| Crystal | Space group | System | Theory | Remark | Principal ⁹¹Zr hyperfine value (smallest in size) [MHz] | Principal ⁹¹Zr hyperfine value (middle in size) [MHz] | Principal ⁹¹Zr hyperfine value (largest in size) [MHz] |
|---|---|---|---|---|---|---|---|
| m-zirconium dioxide | - | F–H complex (F<sub>O</sub>–H<sub>i</sub>), charge +1, spin 1/2, on the O site with 3 Zr at a mean 2.09 Å, about C1 symmetry, nucleus: Zr with 7 O at 2.05 to 2.25 Å, 3.34 Å from the atom with the most spin | HSE06 hybrid DFT | hardly checked against measurements for such a metal; this charge is never the stable one; much of the isotropic part may be the PAW potential's error; the isotropic part is numerically unsure by about 3 MHz; the orbital term is left out, and may be large; the isotropic part lacks core polarization | -6.14 | -8.89 | -9.09 |
| monoclinic ordered Hf<sub>0.5</sub>Zr<sub>0.5</sub>O<sub>2</sub> | Pc | Hf-site Ti, polar orthorhombic phase, Hf and Zr in alternate (001) planes, charge -1, spin 1/2, about C1 symmetry, nucleus: Zr with 7 O at 2.05 to 2.25 Å, 3.42 Å from the atom with the most spin | HSE06 hybrid DFT | hardly checked against measurements for such a metal; the isotropic part is numerically unsure by about 3 MHz; the isotropic part lacks core polarization | -4.22 | -4.73 | -5.01 |